DFT results

crystal	system	method	remark	result
amorphous In-Ga oxide (In:Ga = 3:1)	O atom (bonded to 3 In and 1 Ga; 2.80 Å from the defect) at an O vacancy holding two H (charge +2; as one H on metal and a hydroxyl; the missing O was bonded to 1 In and 2 Ga; nearest metals In at 1.8 Å, Ga at 1.8 Å, Ga at 2.7 Å, Ga at 2.9 Å and Ga at 3.5 Å)	DFT-r2SCAN	such values missed their lab check; a learned potential made the glass	¹⁷O quadrupole coupling constant (C_Q) 3.36 MHz; ηQ 0.20
underdense amorphous InGaZnO₄ of density 5.24 g/cm³	O atom (bonded to 2 In and 2 Zn at 1.90 to 2.23 Å), defect-free, quenched sample 5	HSE06 on r²SCAN geometries	such values missed their lab check; a learned potential made the glass	¹⁷O quadrupole coupling constant (C_Q) 4.45 MHz
amorphous In-Zn oxide (In:Zn = 5:1)	O atom (bonded to 3 In; 2.81 Å from the defect) at interstitial H (charge +1; as a hydroxyl; nearest metals Zn at 2.6 Å, In at 2.7 Å, Zn at 2.8 Å, In at 2.9 Å and In at 3.2 Å)	LAK on r²SCAN geometries	such values missed their lab check; a learned potential made the glass	¹⁷O quadrupole coupling constant (C_Q) 4.25 MHz
amorphous oxide with a metal composition of In:Ga:Zn = 1:4:1	O atom (bonded to 3 Ga; 2.83 Å from the defect) at an O vacancy holding one H (charge -1; as H on metal; the missing O was bonded to 1 In and 2 Ga; nearest metals Ga at 1.7 Å, In at 1.8 Å, Ga at 2.3 Å, Ga at 3.2 Å and Ga at 3.3 Å)	LAK on r²SCAN geometries	such values missed their lab check; a learned potential made the glass; metals trap two of the electrons, and in HSE06 such forms are almost never as stable as charge +1	¹⁷O quadrupole coupling constant (C_Q) 4.75 MHz
amorphous oxide with a metal composition of In:Ga:Zn = 1:3:2	O atom (bonded to 2 In, 1 Ga and 1 Zn at 1.81 to 2.31 Å), defect-free, quenched sample 3	r²SCAN with semicore states	such values missed their lab check; a learned potential made the glass; the sign means little, as η is near 1	¹⁷O quadrupole coupling constant (C_Q) 3.15 MHz
amorphous oxide with a metal composition of In:Ga:Zn = 1:1:2	O atom (bonded to 2 Ga and 1 Zn at 1.82 to 1.97 Å), defect-free, quenched sample 5	r²SCAN with semicore states	such values missed their lab check; a learned potential made the glass	¹⁷O quadrupole coupling constant (C_Q) 5.82 MHz
amorphous indium-zinc oxide (1:2 In:Zn)	O atom (bonded to 1 In and 3 Zn; 2.86 Å from the defect) at interstitial H (charge +1; as a hydroxyl; nearest metals Zn at 2.4 Å, Zn at 2.6 Å, Zn at 2.6 Å, Zn at 2.6 Å and Zn at 2.7 Å)	DFT-r2SCAN	such values missed their lab check; a learned potential made the glass; the structure isn't a minimum in HSE06	¹⁷O quadrupole coupling constant (C_Q) -2.07 MHz; ηQ 0.74
amorphous Ga-Zn oxide (Ga:Zn = 2:1)	O atom (bonded to 3 Ga at 1.83 to 1.91 Å), defect-free, quenched sample 1	r²SCAN with semicore states	such values missed their lab check; a learned potential made the glass	¹⁷O quadrupole coupling constant (C_Q) 5.06 MHz
amorphous In-Ga-Zn oxide (In:Ga:Zn = 3:1:2)	O atom (bonded to 1 In and 3 Zn; 3.30 Å from the defect) at an O vacancy holding one H (charge -1; as H on metal; the missing O was bonded to 3 In; nearest metals In at 1.5 Å, In at 2.2 Å, Ga at 2.5 Å, In at 2.7 Å and In at 3.5 Å)	LAK on r²SCAN geometries	such values missed their lab check; a learned potential made the glass; it may ionize in a larger cell; metals trap two of the electrons, and in HSE06 such forms are almost never as stable as charge +1; includes a lasting rearrangement of the glass	¹⁷O quadrupole coupling constant (C_Q) 1.99 MHz
amorphous In-Ga-Zn oxide (In:Ga:Zn = 3:1:1)	O atom (bonded to 3 In at 2.04 to 2.08 Å), defect-free, quenched sample 1	r²SCAN with semicore states	such values missed their lab check; a learned potential made the glass	¹⁷O quadrupole coupling constant (C_Q) 4.03 MHz
amorphous oxide with a metal composition of In:Ga:Zn = 2:1:1	O atom (bonded to 1 In, 1 Ga and 1 Zn; 2.82 Å from the defect) at interstitial H (charge +1; as a hydroxyl; nearest metals Zn at 2.2 Å, Ga at 2.4 Å, Zn at 2.4 Å, In at 2.6 Å and In at 2.8 Å)	LAK on r²SCAN geometries	such values missed their lab check; a learned potential made the glass	¹⁷O quadrupole coupling constant (C_Q) 4.32 MHz
In₂O₃ with an amorphous structure	O atom (bonded to 3 In at 2.05 to 2.09 Å), defect-free, quenched sample 1	LAK on r²SCAN geometries	such values missed their lab check; a learned potential made the glass	¹⁷O quadrupole coupling constant (C_Q) 4.75 MHz
amorphous oxide with a metal composition of In:Ga:Zn = 10:1:1	O atom (bonded to 4 In at 2.10 to 2.26 Å) (the lower in coupling of 2 such), defect-free, quenched sample 3	HSE06 on r²SCAN geometries	such values missed their lab check; a learned potential made the glass	¹⁷O quadrupole coupling constant (C_Q) -1.96 MHz
amorphous indium-gallium oxide (1:5 In:Ga)	O atom (bonded to 3 Ga; 2.62 Å from the defect) at an O vacancy (charge 0; the missing O was bonded to 4 Ga; nearest metals Ga at 1.3 Å, Ga at 1.6 Å, Ga at 2.3 Å, Ga at 2.3 Å and Ga at 3.4 Å)	LAK on r²SCAN geometries	such values missed their lab check; a learned potential made the glass	¹⁷O quadrupole coupling constant (C_Q) 5.31 MHz
amorphous indium-gallium oxide (1:2 In:Ga)	O atom (bonded to 3 Ga at 1.82 to 1.96 Å), defect-free, quenched sample 1	DFT-r2SCAN	such values missed their lab check; a learned potential made the glass	¹⁷O quadrupole coupling constant (C_Q) 4.76 MHz; ηQ 0.16
amorphous oxide with a metal composition of In:Ga:Zn = 1:3:6	O atom (bonded to 1 Ga and 3 Zn; 3.48 Å from the defect) at interstitial H (charge +1; as a hydroxyl; nearest metals Ga at 2.4 Å, Zn at 2.4 Å, Ga at 2.6 Å, In at 2.9 Å and Ga at 3.1 Å)	DFT-r2SCAN	such values missed their lab check; a learned potential made the glass	¹⁷O quadrupole coupling constant (C_Q) -1.93 MHz; ηQ 0.69